thermal ALD recipe for Ru on Ru(10-15) that doses Ru(acac)2(CO)2, O2 and H2 in that order, doses: 10 Pa for 2 s then 100 Pa for 10 s then 100 Pa for 10 s, with 5 s purges, acac: acetylacetonate
functional: a mean-field microkinetic model on rev-vdW-DF2 (worse than guessing on published processes)
remark: this model missed its lab check; every site acts as a step edge in the model; the precursor already loosens a ligand as it lands; the model has no sink for the precursor's carbon, so any that stays limits growth; self-limited growth
net per-cycle Ru growth at 200 °C: 1.8 atoms/nm²
net per-cycle Ru growth at 300 °C: 2.5 atoms/nm²
net per-cycle Ru growth at 400 °C: 2.5 atoms/nm²